rhombohedral Cs3K2AuSb2 (cesium potassium gold antimonide) (space group R-3m, No. 166); r²SCAN+D4; electron effective mass: 0.24 m_e